When Ag2SbS3 in Imm2, no. 44 is calculated with r2SCAN+rVV10 (remark: metallic, and in good metals electrons carry most of the heat), the ratio of bulk modulus to shear modulus is 4.15, the longitudinal wave speed c_L is 2.87 km/s, the transverse sound velocity is 1.23 km/s, the mean sound velocity v_m is 1.39 km/s, the Debye temperature θ_D is 145 K and the minimum phonon thermal conductivity is 0.37 W/m·K.
When the Sc-Cu-Ga compound ScCuGa in C2/m, no. 12 is calculated with r2SCAN (remark: metallic, and in good metals electrons carry most of the heat), the ratio of bulk modulus to shear modulus is 1.72, the longitudinal wave speed c_L is 5.54 km/s, the transverse sound velocity is 3.17 km/s, the mean sound velocity v_m is 3.52 km/s, the Debye temperature θ_D is 413 K and the minimum phonon thermal conductivity is 1.0 W/m·K.